optB88-vdW//rev-vdW-DF2 run on reaction Mo(CO)6* → Mo(CO)5* + CO* on Si-terminated tetragonal MoSi2(112) precovered with 15.7 Si per nm², 1.65 nm² cell (remark: this method puts whole depositions too far uphill; the surface itself rearranges; the layer rearranges into a lower form than its reference; the search may have missed a lower arrangement of the layer; the layer is metastable) finished: reaction energy relative to isolated adsorbed species, without coadsorbate interactions = -0.41 eV
DFT-PBEsol run on NH2/H-terminated Si(100)-(2×1) (one of each per dimer, all NH2 on the same side of the dimer row), band of the rock of NH2 bonded to Si (2 modes per cell) at the reacting site after the step N-H* + HfCl4 → N-HfCl3* + HCl, 1.2 nm² cell (remark: not checked against measurements; the product may have lower forms) finished: IR intensity per cell with the field normal to the surface = 1.9 km/mol
RPBE//rev-vdW-DF2 run on surface step CH3C(O)CHCHCHCHCH* + O* → CH2C(O)CHCHCHCHCH* + OH* on the (110) face of molybdenum (remark: the barrier may be too low, as DFT didn't follow the whole path) finished: ETS − EIS, with the reactants adsorbed separately as the initial state = 1.48 eV
HSE06 (relaxed in HSE06) run on an O vacancy in amorphous In-Ga-Zn oxide (In:Ga:Zn = 2:1:1), Fermi level at the conduction band minimum, against ½O2 (remark: a learned potential made the glass; not checked against measurements; some of its traps are shallow in r2SCAN, and may ionise in a larger cell) finished: site-to-site variation (standard deviation) of ΔHf for the defect with charge 0 = 0.40 eV
rev-vdW-DF2 run on RuCl(CO)2* → Ru(CO)2* + Cl* on the Al-terminated RuAl(100) surface (remark: this method puts whole depositions too far uphill) finished: reaction energy relative to isolated adsorbed species, without coadsorbate interactions = -0.35 eV
r2SCAN+rVV10 run on OH-covered amorphous SiO2 (4.1 nm⁻²), etch step (*O)3Si(OH) + HF(g) → (*O)3SiF + H2O(g) (HF replacing OH), at a site where one Si atom starts bonded to O at 1.60, O at 1.63, O at 1.64, O at 1.64 Å, 1.45 nm² cell (remark: not checked against measurements; one patch of a glass that a learned potential made; one site of one small amorphous model; the surface is metastable, as it has a lower form) finished: energy of adsorption before the reaction step (negative if bound) = -0.56 eV, overall reaction energy, separated reactants to separated products = -0.26 eV, ΔE_rxn (separated reactants → separated products, most favourable site found) = -0.31 eV, E(adsorbed products) − E(separated reactants) = -0.63 eV, product desorption energy = 0.37 eV
transition-state theory on rev-vdW-DF2//r2SCAN+rVV10 run on bare Ru(0001), reaction MoCl5 → MoCl4* + Cl* at a full inhibitor layer of aniline (bound by aniline → C6H6N* + ½ H2; 1.9 per nm²), 1.57 nm² cell, gas at 10 Pa (remark: not checked against measurements; an unconfirmed saddle; its electronic state is in doubt; other bonds change too; the inhibitors move aside, over an unknown barrier; with estimated vibrations) finished: log₁₀ of the net reaction rate per surface site (s⁻¹) at 250 °C, side reactions ignored = 4.1, log₁₀ of the net reaction rate per surface site (s⁻¹) at 400 °C, side reactions ignored = 4.1, log₁₀ of the net reaction rate per surface site (s⁻¹) at 550 °C, side reactions ignored = 4.0
r2SCAN+rVV10 run on S adsorbed on free-standing single-layer 2H-WS2 (remark: not checked against measurements) finished: binding energy of the free neutral atom to the sheet (positive if bound) = 1.87 eV
r2SCAN+rVV10 run on a shorted capacitor of tetragonal (P4mm) PbTiO3 (001) between RuO2-ended SrRuO3(001) electrodes, 17 cation planes thick, ending in PbO, at -2% biaxial strain, cubic perovskite SrRuO3 strained to fit the film, abrupt single-domain model, planes counted from the interface that the polarization points away from (remark: not checked against measurements) finished: DOS at the Fermi level in cation layer 1 = 0.092 per eV per cation, DOS at the Fermi level in cation layer 2 = 0.013 per eV per cation, DOS at the Fermi level in cation layer 3 = 0.0014 per eV per cation, DOS at the Fermi level in cation layer 4 = 0.00024 per eV per cation, DOS at the Fermi level in cation layer 5 = 1.4e-05 per eV per cation, DOS at the Fermi level in cation layer 6 = 5e-06 per eV per cation
rev-vdW-DF2 run on vertical heterostructure of bottom WSe2 (AbA), middle MoSe2 (BcB) and top WSe2 (CaC) monolayers, sites lettered from the bottom, anions in capitals, strained to a common lattice (remark: not checked against measurements) finished: VBM relative to the vacuum level above = -5.241 eV, CBM vs. vacuum (top surface) = -4.155 eV
DFT (r2SCAN) run on InGaZnO4 quenched into the amorphous state at 3 K ps⁻¹, O atom (bonded to 1 In, 1 Ga and 1 Zn; 3.10 Å from the defect) at an O vacancy (charge 0; the missing O was bonded to 1 In, 1 Ga and 2 Zn; nearest metals Ga at 1.5 Å, Zn at 1.5 Å, In at 2.2 Å, Zn at 2.5 Å and Zn at 3.6 Å) (remark: not checked against measurements; a learned potential made the glass; with the core hole its sign may differ) finished: initial-state O 1s core-level shift (CLS) from the mean O binding energy in the defect-free film = -0.64 eV, initial-state O 1s core-level binding energy shift relative to the same atom in the defect-free structure = 0.02 eV
PBEsol ΔSCF on r2SCAN+rVV10 geometries run on hydroxylated monoclinic HfO2(-111), with 2.3 terminal OH and 2.3 bridging OH per nm², Cl atom (in Cl3Zr; bonded to Zr) of the adsorbed product of the step O-H* + ZrCl4 → O-ZrCl3* + HCl, coverage 0.76 per nm² (remark: not checked against measurements; the product may have lower forms) finished: Cl 2p3/2 binding energy shift relative to Cl bonded to Zr in gas-phase ZrCl4 = -2.26 eV
DFT (r2SCAN) run on 3C-silicon carbide (F-43m, no. 216), Ti_i diffusion, path: the lowest for long-range travel, charge +4 (remark: not checked against measurements) finished: minimum eigenvalue of ΔPij = Pij(saddle) − ⟨Pij(ground state)⟩, averaged over orientations, P being the elastic dipole tensor (positive for expansion) = -16.4 eV, second-largest eigenvalue of the migration dipole tensor P_sad − ⟨Pgs⟩, ground state averaged over its orientations, positive sign for dilation = 9.4 eV, maximum eigenvalue of the elastic dipole difference P_saddle − ⟨Pgs⟩, with ⟨ ⟩ the average over orientations (positive = expansive) = 9.4 eV
HSE06 ΔSCF on r2SCAN geometries run on amorphous In-Ga-Zn oxide (In:Ga:Zn = 3:1:2), Zn atom (neighbours O at 1.91, 1.93, 1.98 and 1.99 Å; nearest metal In at 3.00 Å), defect-free, quenched sample 2 (remark: not checked against measurements; a learned potential made the glass) finished: Zn 2p XPS binding energy shift vs. the mean over Zn atoms in the defect-free film = -0.08 eV
HSE06 ΔSCF run on model 2 of SiO2 on polar 4H-SiC surfaces, mean line of the regular C atoms inside the 4H-SiC in a stack (remark: one small model of the interface) finished: C 1s binding energy relative to the 4H-SiC valence band maximum, calibrated to one measured line = 281.50 eV
HSE06-D3(BJ)//r2SCAN+rVV10 run on NH2/NH-terminated amorphous Si3N4 (4.3 NH2/nm², 4.3 NH/nm²), CF3C2H4SH adsorbed, 1.16 nm² cell (remark: not checked against measurements; one patch of a glass that a learned potential made; the slab has a lower form) finished: E_ads of the molecule (negative = bound) = -0.86 eV